Calculations on a neutral Co vacancy in CoGa4Al (I4/mcm) (24-atom cell, from the pure elements) with SOGGA11 (remark: doubtful: it includes the strain energy of another functional's geometry) yield a formation enthalpy of 1.59 eV.

Calculations on Si5C3 (I-42m) with TASK yield a computed largest Eg near the Fermi energy of 0.557 eV and a computed HOMO-LUMO energy gap ΔEHL of 0.557 eV.

With r2SCAN meta-GGA, we obtain for a neutral magnesium-site vacancy (next to 4 Al and 8 Mg) in AlInMg6 (P4/mmm) (32-atom supercell) a density of states N(E) averaged over approximately EF ± 0.4 eV of 0.402 states/eV per atom.

With EAM (force field), we obtain for NiFe5(010) surface (C2/m) (7.3 Å thick film) (remark: not the ground state) a surface energy of 1.71 J/m2.

Calculations on a neutral manganese-on-iridium antisite defect in NiIrMnV (Pmmm) (32-atom supercell) with N12 (remark: doubtful) yield a density of states N(E) averaged over approximately EF ± 0.4 eV of 1.012 states/eV per atom, a spin polarization around the Fermi energy of -13.26 %, a M_tot per cell of 15.57 μB and a maximum site-projected spin moment of 2.335 μB.

Calculations on Cl substituting for Te (site 2 of 2) in Ga8Te2Se5S (P1) (1 in 4) with SOGGA yield a computed HOMO-LUMO energy gap ΔEHL of 0.000 eV.

With mBEEF, we obtain for AlPd5Hf (P4/mmm) (remark: doubtful) a density of states N(E) averaged over approximately EF ± 0.4 eV of 0.208 states/eV per atom.

Calculations on filled β-Mn-type Pd2Mo3N with HSE06 hybrid DFT yield a computed band gap Eg of 0.00 eV.